First-principles data

hexagonal GaAgCuMg3Y3 [P-6] by r2SCAN meta-GGA => occupation n_4s per Ga atom 1.3, band center ε_4s − EF of occupied Ga states -6.21 eV, occupation n_4p per Ga atom 3.1, band center ε_4p − EF of occupied Ga states -1.58 eV
orthorhombic barium ferrate (BaFeO4) [Pnma] by r2SCAN+U => occupation n_5p per Ba atom 5.9, VBM-referenced center of mass of the occupied Ba 5p partial DOS -10.36 eV, occupation n_3d per Fe atom 5.7, VBM-referenced center of mass of the occupied Fe 3d partial DOS -4.93 eV, occupation n_2p per O atom 4.8, VBM-referenced center of mass of the occupied O 2p partial DOS -2.42 eV
rhombohedral Sr2Cu6GaAl intermetallic [R-3m] by r2SCAN meta-GGA => occupation n_3d per Cu atom 9.8, band center ε_3d − EF of occupied Cu states -3.15 eV, occupation n_4s per Ga atom 1.4, band center ε_4s − EF of occupied Ga states -7.13 eV, occupation n_4p per Ga atom 3.2, band center ε_4p − EF of occupied Ga states -2.82 eV
La2Au [C2/m] by r2SCAN meta-GGA => occupation n_5d per La atom 2.3, band center ε_5d − EF of occupied La states -1.31 eV, occupation n_4f per La atom 0.1, band center ε_4f − EF of occupied La states -1.41 eV, occupation n_5d per Au atom 9.5, band center ε_5d − EF of occupied Au states -4.97 eV
cubic Mg3TiIr2 intermetallic [Fd-3m] by r2SCAN meta-GGA => occupation n_3d per Ti atom 3.0, band center ε_3d − EF of occupied Ti states -2.59 eV, occupation n_5d per Ir atom 8.3, band center ε_5d − EF of occupied Ir states -2.86 eV
monoclinic C20H18OS [P21] by r2SCAN+rVV10 => occupation n_2p per C atom 2.8, VBM-referenced center of mass of the occupied C 2p partial DOS -4.49 eV, occupation n_1s per H atom 0.7, VBM-referenced center of mass of the occupied H 1s partial DOS -5.35 eV, occupation n_2p per O atom 4.6, VBM-referenced center of mass of the occupied O 2p partial DOS -3.26 eV
SbAsTeSe2 [R3m] by r2SCAN+rVV10 => occupation n_5s per Sb atom 1.9, VBM-referenced center of mass of the occupied Sb 5s partial DOS -8.71 eV, occupation n_5p per Sb atom 2.5, occupation n_4s per As atom 1.9, VBM-referenced center of mass of the occupied As 4s partial DOS -10.76 eV, occupation n_4p per As atom 2.9
Ir4SnBi12 [Im-3] by r2SCAN+rVV10 => occupation n_6s per Bi atom 1.8, band center ε_6s − EF of occupied Bi states -11.18 eV, occupation n_6p per Bi atom 3.1, band center ε_6p − EF of occupied Bi states -3.14 eV
orthorhombic titanium molybdenum germanide TiMoGe4 [Cmmm] by r2SCAN meta-GGA => occupation n_3d per Ti atom 3.0, band center ε_3d − EF of occupied Ti states -1.50 eV, occupation n_4d per Mo atom 5.5, band center ε_4d − EF of occupied Mo states -2.21 eV, occupation n_4s per Ge atom 1.4, band center ε_4s − EF of occupied Ge states -8.30 eV
tetragonal tantalum copper germanide TaCuGe2 [P4/nmm] by r2SCAN meta-GGA => occupation n_4p per Ge atom 2.9, band center ε_4p − EF of occupied Ge states -4.45 eV
monoclinic NiP2 [C2/c] by r2SCAN meta-GGA => occupation n_3d per Ni atom 8.8, VBM-referenced center of mass of the occupied Ni 3d partial DOS -1.96 eV, occupation n_3p per P atom 3.5, VBM-referenced center of mass of the occupied P 3p partial DOS -4.33 eV
monoclinic gold indium selenide AuInSe2 [C2] by r2SCAN+rVV10 => occupation n_5d per Au atom 9.6, VBM-referenced center of mass of the occupied Au 5d partial DOS -2.51 eV, occupation n_5s per In atom 1.1, VBM-referenced center of mass of the occupied In 5s partial DOS -5.49 eV, occupation n_5p per In atom 1.6, occupation n_4p per Se atom 4.5